First-principles data

crystal  functional  remark  result
substitutional O2 at the S site in a freestanding GaS monolayer  rev-vdW-DF2  a lower bound, as the guest's own compounds aren't counted; not checked against measurements  neutral defect formation energy (Ga-rich, O from O2 gas) -5.14 eV; neutral defect formation energy (S-rich, O from O2 gas) -3.86 eV
the reaction CH3CH2CH3* → CH3CH2CH2* + H* on Mo/Si-terminated tetragonal MoSi2(110)  rev-vdW-DF2  not checked against measurements  reaction energy with each species adsorbed separately 0.33 eV